{"formula": "tetragonal BaNi2P2", "sg": "I4/mmm, #139", "case": "under 1.5 GPa", "xc": "r2SCAN", "ΔV/V_0 [%]": -1.752}
{"formula": "tetragonal Cd2ZnSeTe2", "sg": "I-4m2, #119", "xc": "PBEsol+D3", "atomic volume [Å³/atom]": 29.0}
{"formula": "MnFe2Al3", "sg": "P4/mmm", "case": "at 12 GPa", "xc": "r2SCAN", "lowest Γ-point phonon frequency excluding acoustic modes (imaginary reported as negative) [1/cm]": 184.8}
{"formula": "monoclinic ordered In0.5Ga0.5Te0.25Se0.25S0.5", "sg": "Cm, #8", "xc": "r²SCAN+D3(BJ)", "enthalpy of formation [eV per atom]": -0.64}
{"formula": "triclinic ordered GeAl1.5Ga0.5O4", "sg": "P1, #1", "xc": "r2SCAN", "m_e* [mₑ]": 1.02}
{"formula": "tetragonal Ga2PN", "sg": "P4/mmm, #123", "case": "-1.2% (001) biaxial strain", "xc": "r2SCAN", "a-axis lattice constant [angstrom]": 3.316, "lattice parameter c [angstrom]": 4.765, "crystal density [g/cm^3]": 5.844, "average nearest-neighbour interatomic distance [angstrom]": 2.345, "smallest first-neighbour distance of phosphorus [angstrom]": 2.345, "maximum first-shell bond length around phosphorus [angstrom]": 2.382}
{"formula": "trigonal Hg3Se2Te", "sg": "P3m1, #156", "xc": "r2SCAN", "atomic volume [Å³/atom]": 31.5}
{"formula": "rhombohedral Hf2Ti2Ru", "sg": "R-3m, #166", "case": "using the Ti2Nb2Ru cell parameters", "xc": "r2SCAN", "remark": "without LO-TO splitting", "maximum zone-center phonon frequency (no LO-TO splitting) [1/cm]": 318}
{"formula": "hexagonal LaCuSi", "sg": "P6_3/mmc, #194", "case": "uniaxial strain ∥ [11-20]: -4.5%, transverse dimensions constant", "xc": "r2SCAN", "average nearest-neighbour interatomic distance [angstrom]": 2.623, "smallest first-neighbour distance of lanthanum [angstrom]": 3.139, "maximum first-shell bond length around lanthanum [angstrom]": 3.233}
{"formula": "monoclinic VSn2Se4Te2", "sg": "C2/m, #12", "xc": "rVV10", "remark": "not the ground state", "calculated VBM–CBM gap [eV]": 0.00}
{"formula": "orthorhombic LiAgInCl3", "sg": "Imm2, #44", "xc": "r2SCAN", "maximum phonon frequency at Γ (simulation cell) [1/cm]": 342.0}
{"formula": "orthorhombic HfCuPtPd", "sg": "Pmmm, #47", "xc": "PBEsol", "remark": "without LO-TO splitting", "maximum zone-center phonon frequency (no LO-TO splitting) [1/cm]": 193}
{"formula": "monoclinic Nb2Ti2CN", "sg": "Pm, #6", "case": "using the Hf2Ti2CN cell parameters", "xc": "PBEsol", "room-temperature resistivity [uOhm cm]": 45.9}
{"formula": "monoclinic VNi", "sg": "P2_1/m, #11", "case": "-1.6% strain applied along the [010] axis", "xc": "r²SCAN+rVV10", "DOS within ~0.2 eV of E_F [states/eV per atom]": 1.154, "Fermi velocity averaged over the Fermi surface [10⁵ m/s]": 2.607, "energy relative to the unstrained structure [meV per atom]": 3.033, "uniaxial stress (tension positive) [GPa]": -5.253}
{"formula": "tetragonal Ta2MoAlN2", "sg": "P4/nmm, #129", "xc": "r2SCAN", "enthalpy of formation [eV per atom]": -0.76}
{"formula": "tetragonal Y2SnAlC", "sg": "P4/mmm, #123", "xc": "r2SCAN", "atomic volume [Å³/atom]": 20.3}
{"formula": "trigonal NaLi2AcP2", "sg": "P-3m1, #164", "xc": "r2SCAN", "lowest Γ-point phonon frequency excluding acoustic modes (imaginary reported as negative) [1/cm]": 98.92, "mean electronic dielectric constant ε_∞": 8.321, "static refractive index n(0) averaged over directions": 2.885}
{"formula": "tetragonal calcium selenate", "sg": "I4_1/amd, #141", "xc": "PBEsol", "lowest Γ-point phonon frequency excluding acoustic modes (imaginary reported as negative) [1/cm]": 59.00, "mean electronic dielectric constant ε_∞": 3.051, "average lattice thermal conductivity at room temperature [W/(m K)]": 4.970, "κ_ph(300 K) perpendicular to the c axis [W/(m K)]": 4.294, "κ_ph ∥ c at room temperature [W/(m K)]": 6.324, "isotopically pure lattice thermal conductivity κ_pure at room temperature, averaged over x, y and z [W/(m K)]": 5.006}
{"formula": "H3S2", "sg": "P1", "case": "at 1.5 GPa", "xc": "rVV10", "lowest Γ-point phonon frequency excluding acoustic modes (imaginary reported as negative) [1/cm]": 65.18}
{"formula": "trigonal Co2Sn2Ge", "sg": "P-3m1, #164", "case": "using the Co2Al2Ge cell parameters", "xc": "LDA", "DOS within ~0.2 eV of E_F [states/eV per atom]": 0.340}
{"formula": "BaBi2ZrO6", "sg": "R-3", "case": "at 1.5 GPa", "xc": "PBEsol", "remark": "without LO-TO splitting", "maximum zone-center phonon frequency (no LO-TO splitting) [1/cm]": 637}
{"formula": "tetragonal Ta3PdZn2", "sg": "P4/mmm, #123", "xc": "PET-OMat-S (machine-learned potential)", "enthalpy of formation [eV per atom]": -0.09}
{"formula": "orthorhombic BaSrCdAs2", "sg": "Cmc2_1, #36", "xc": "r2SCAN", "calculated lowest direct bandgap [eV]": 0.970}
{"formula": "trigonal CsScSe2", "sg": "P-3m1, #164", "xc": "LDA", "remark": "doubtful", "m_e* [mₑ]": 0.55}